r2SCAN gives a neutral Ge vacancy in Y4GeSnSe2 (I-4m2) (32-atom cell) a density of states within about 0.4 eV of the Fermi energy of 0.259 states/eV per atom.
r2SCAN gives an Ag atom occupying an Au lattice site (Ag(Au)) in δ-AuSn (12.5% Ag-doped) a density of states within about 0.4 eV of the Fermi energy of 0.355 states/eV per atom.
HSE06 predicts that Cu3Al (Pmmn) has a density of states within about 0.4 eV of the Fermi energy of 0.242 states/eV per atom.
vdW-DF3-opt2 gives Sc4Zn6SiGe (Fmm2) a density of states within about 0.4 eV of the Fermi energy of 0.556 states/eV per atom.
vdW-DF gives Sr2PtCd3Al4 (P-4m2) (remark: doubtful) a density of states within about 0.4 eV of the Fermi energy of 0.431 states/eV per atom.
HISS gives Mg2PtAg3 (P2/m) a density of states within about 0.4 eV of the Fermi energy of 0.241 states/eV per atom.
MVS gives an Al atom occupying a Mn lattice site (Al(Mn)) in PbMn2O6 (P-31m) (1/6 substitution) (remark: not the ground state) a density of states within about 0.4 eV of the Fermi energy of 0.257 states/eV per atom, a DOS spin polarization near EF of 99.06 %, a net spin magnetization integrated over the cell of 14 Bohr magnetons and a maximum local spin moment of 2.975 Bohr magnetons.
mTASK gives Ba3Pd2Cd2 (Immm) a density of states within about 0.4 eV of the Fermi energy of 0.487 states/eV per atom.
r2SCAN predicts that a neutral Rh-site vacancy (V(Rh)) (site 3 of 3) in Sr8Rh5 (Pm-3m) (26-site supercell) has a density of states within about 0.4 eV of the Fermi energy of 0.630 states/eV per atom.
PBEsol predicts that a neutral Ni-site vacancy (V(Ni)) (12-fold site) in Ni6BSi2 (P31m) (27-site supercell) has a density of states within about 0.4 eV of the Fermi energy of 0.485 states/eV per atom.
rVV10 gives a Te atom occupying a Se lattice site (Te(Se)) in Sb3Se2 (R-3m) (1/14 substitution) a density of states within about 0.4 eV of the Fermi energy of 0.563 states/eV per atom.
MS-B86bl gives a neutral B interstitial in Sr3Au9Ag2 (C2/m) (28-atom cell) a density of states within about 0.4 eV of the Fermi energy of 0.320 states/eV per atom.
r2SCAN predicts that a neutral Hf antisite on the Zn site (Hf(Zn)) (site 3 of 3) in Hf6CuZn5 (C2/m) (24-site supercell) has a density of states within about 0.4 eV of the Fermi energy of 0.870 states/eV per atom.
MS1 predicts that Hf substituting for Nb in Nb2Zn3Ga (R-3m) (1 in 8) has a density of states within about 0.4 eV of the Fermi energy of 0.447 states/eV per atom.
BEEF-vdW predicts that CaFe2Ni3 (P6/mmm) has a density of states within about 0.4 eV of the Fermi energy of 0.813 states/eV per atom, a DOS spin polarization near EF of -63.96 % and a maximum local spin moment of 2.746 Bohr magnetons.
PBEsol gives a Sn atom occupying an Al lattice site (Sn(Al)) (next to 12 Al) in NiAl7 (Fm-3m) (1/28 substitution) a density of states within about 0.4 eV of the Fermi energy of 0.427 states/eV per atom.
WC gives a neutral Ti-on-Sn antisite in Ti4SnC2Se (P-6m2) (32-atom cell) a density of states within about 0.4 eV of the Fermi energy of 0.547 states/eV per atom.
GAM predicts that NbAu2 (P6/mmm) has a density of states within about 0.4 eV of the Fermi energy of 0.402 states/eV per atom.
PBEsol gives a Ni atom occupying a Fe lattice site (Ni(Fe)) in Co2FeSi (P4/mmm) (1/8 substitution) a density of states within about 0.4 eV of the Fermi energy of 0.837 states/eV per atom, a DOS spin polarization near EF of -46.23 %, a net spin magnetization integrated over the cell of 38 Bohr magnetons and a maximum local spin moment of 2.732 Bohr magnetons.
MN12-L gives Pt6Pd2Cu (P-6m2) a density of states within about 0.4 eV of the Fermi energy of 1.144 states/eV per atom.
AM05 gives a neutral Cu-on-Y antisite in Mg3Y3CuSi2 (P-62m) (27-atom cell) a density of states within about 0.4 eV of the Fermi energy of 0.382 states/eV per atom.
r2SCAN gives a neutral Ca vacancy (site 2 of 3) in SrCa5Ag6 (P2/m) (24-atom cell) a density of states within about 0.4 eV of the Fermi energy of 0.581 states/eV per atom.
optB88-vdW predicts that a neutral P-site vacancy (V(P)) in Sc2Rh5P2 (P4/mmm) (36-site supercell) has a density of states within about 0.4 eV of the Fermi energy of 0.602 states/eV per atom.
optPBE-vdW gives a neutral Ni-site vacancy (V(Ni)) in YNi3AlB (P6/mmm) (36-site supercell) a density of states within about 0.4 eV of the Fermi energy of 0.589 states/eV per atom.
r2SCAN+rVV10 predicts that a Mn atom occupying a vanadium lattice site (Mn(V)) (next to 3 Ge and 7 Si) in V2Mo2Ge3Si5 (Amm2) (1/6 substitution) has a density of states within about 0.4 eV of the Fermi energy of 0.314 states/eV per atom.
HSE06 predicts that a neutral La-on-Ba antisite in BaLaO (P4/nmm) (24-atom cell) has a density of states within about 0.4 eV of the Fermi energy of 0.904 states/eV per atom.
SCAN predicts that a neutral Sn-site vacancy (V(Sn)) (site 1 of 2) in SnGe3 (C2) (36-site supercell) has a density of states within about 0.4 eV of the Fermi energy of 0.225 states/eV per atom.
WC gives a neutral N-site vacancy (V(N)) (next to 5 Hf and 1 Nb) in Hf4NbN5 (I4/m) (30-site supercell) a density of states within about 0.4 eV of the Fermi energy of 0.310 states/eV per atom.
HSE06 predicts that Ca3LaPt8 (Cm) has a density of states within about 0.4 eV of the Fermi energy of 0.505 states/eV per atom.
AM05 gives a neutral C interstitial (C(i)) in WNi2 (P6/mmm) (36-site supercell) (remark: doubtful) a density of states within about 0.4 eV of the Fermi energy of 0.711 states/eV per atom.
HSE06 gives a neutral Nb antisite on the vanadium site (Nb(V)) in Ta2NbVN4 (Pmm2) (32-site supercell) a density of states within about 0.4 eV of the Fermi energy of 0.041 states/eV per atom.
PBEsol predicts that Ni substituting for Co (next to 9 Co and 3 Ir) in IrCo2Ag (R-3m) (6.25% Ni) has a density of states within about 0.4 eV of the Fermi energy of 1.000 states/eV per atom, a DOS spin polarization near EF of -40.86 %, a net spin magnetization integrated over the cell of 24.99 Bohr magnetons and a maximum local spin moment of 1.690 Bohr magnetons.